Computed values

According to r2SCAN meta-GGA, rhombohedral Mg2TiGeO6 (#146) has a conduction-band effective mass of 1.58 m_0.